Within HISS, Y6SiAs2Se3 (C2/m) is found to have a density of states N(E) averaged over approximately EF ± 0.4 eV of 0.239 states/eV per atom.